Computed values

When the (100) facet of orthorhombic NaCaClBr2 (#63) (4.1 Å thick film) is calculated with r2SCAN+D3(BJ), the electron affinity is 2.41 eV.